{"compound": "reaction Mo(CH2CHCH2)Cp(CO)2* → Mo(CH2CCH2)Cp(CO)2* + H* on Mo(111)", "method": "rev-vdW-DF2", "remark": "this method puts whole depositions too far uphill", "energy change of the surface reaction, each species adsorbed on its own [eV]": -0.47}
{"compound": "clean InAs(111)B(2×2) slab", "system": "reaction Zn(CH3)2(g) → ZnCH3* + CH3* (dissociative adsorption) at two atoms of one trimer (bare As and bare As), periodic surface cell, 1.92 nm²", "method": "rev-vdW-DF2//r²SCAN+rVV10", "remark": "not checked against measurements; other bonds change too", "energy of the product relative to the separated reactants [eV]": -0.10}